DFT (r2SCAN) predicts that the 237Np Mössbauer spectrum of Sr2MgNpO6 (P21/c) has a chemical isomer shift of neptunium with respect to NpAl₂ of -64 mm/s.
r2SCAN+rVV10 gives 237Np Mössbauer spectroscopy of TlCuNpSe₃ (Cmcm) a chemical isomer shift of neptunium with respect to NpAl₂ of 3 mm/s.
r2SCAN+rVV10 predicts that 237Np Mössbauer spectroscopy of Tl₃YNp₂Se₆ (C2/m) has a chemical isomer shift of neptunium with respect to NpAl₂ of 22 mm/s.
r2SCAN+rVV10 predicts that 237Np Mössbauer spectroscopy of Cs₂Li₂NpTe₄ (C2/m) has a chemical isomer shift of neptunium with respect to NpAl₂ of 5 mm/s.
r2SCAN+rVV10 predicts that 237Np Mössbauer spectroscopy of NpSeBr₉ (P2₁/m) has a chemical isomer shift of neptunium with respect to NpAl₂ of -20 mm/s.
DFT (r2SCAN) gives 237Np Mössbauer spectroscopy of Cs₄NpO₅ (I4) a chemical isomer shift of neptunium with respect to NpAl₂ of -55 mm/s.
r2SCAN+rVV10 predicts that 237Np Mössbauer spectroscopy of Cs₃TlNp₂Se₆ (C2/m) has a chemical isomer shift of neptunium with respect to NpAl₂ of 1 mm/s.
r2SCAN+rVV10 gives 237Np Mössbauer spectroscopy of Rb₄Ac₃NpTe₈ (R3̄m) a chemical isomer shift of neptunium with respect to NpAl₂ of 27 mm/s.
DFT (r2SCAN) gives the 237Np Mössbauer spectrum of CsBaNpO4 (I4mm) a chemical isomer shift of neptunium with respect to NpAl₂ of -35 mm/s.
DFT (r2SCAN) gives 237Np Mössbauer spectroscopy of Li₂MnNpCl₈ (P2/m) a chemical isomer shift of neptunium with respect to NpAl₂ of -5 mm/s.
DFT (r2SCAN) gives the 237Np Mössbauer spectrum of K3InNp2O9 (P-3m1) a chemical isomer shift of neptunium with respect to NpAl₂ of -60 mm/s.
r2SCAN+rVV10 gives 237Np Mössbauer spectroscopy of SrIn₂NpCl₈ (P2/m) a chemical isomer shift of neptunium with respect to NpAl₂ of 26 mm/s.
DFT (r2SCAN) gives 237Np Mössbauer spectroscopy of LiMnNp₂O₈ (Cmmm) a chemical isomer shift of neptunium with respect to NpAl₂ of -54 mm/s.
DFT (r2SCAN) gives 237Np Mössbauer spectroscopy of TlNpO(PO₄) (C2/c) a chemical isomer shift of neptunium with respect to NpAl₂ of -4 mm/s.
DFT (r2SCAN) gives 237Np Mössbauer spectroscopy of Na₃Np₂HfS₆ (C2/m) a chemical isomer shift of neptunium with respect to NpAl₂ of 19 mm/s.
r2SCAN+rVV10 gives 237Np Mössbauer spectroscopy of Rb₃KNp₂Te₆ (C2/m) a chemical isomer shift of neptunium with respect to NpAl₂ of 5 mm/s.
r2SCAN+rVV10 gives 237Np Mössbauer spectroscopy of NpBr₂F (R3m) a chemical isomer shift of neptunium with respect to NpAl₂ of 34 mm/s.
r2SCAN+rVV10 gives 237Np Mössbauer spectroscopy of Fr₂NpS₃ (C2/c) a chemical isomer shift of neptunium with respect to NpAl₂ of -11 mm/s.
r2SCAN+rVV10 predicts that the 237Np Mössbauer spectrum of Ba2HgNpS6 (P21/c) has a chemical isomer shift of neptunium with respect to NpAl₂ of -34 mm/s.
DFT (r2SCAN) predicts that 237Np Mössbauer spectroscopy of NaNpO₂(OH)₂ (P2₁2₁2₁) has a chemical isomer shift of neptunium with respect to NpAl₂ of -28 mm/s.
DFT (r2SCAN) gives 237Np Mössbauer spectroscopy of Li₃CeNp₂S₆ (C2/m) a chemical isomer shift of neptunium with respect to NpAl₂ of 20 mm/s.
DFT (r2SCAN) gives the 237Np Mössbauer spectrum of RbNp2Cl8 (P-1) a chemical isomer shift of neptunium with respect to NpAl₂ of 15 mm/s.
r2SCAN+rVV10 gives 237Np Mössbauer spectroscopy of Rb₃Np₂ZrS₆ (C2/m) a chemical isomer shift of neptunium with respect to NpAl₂ of 21 mm/s.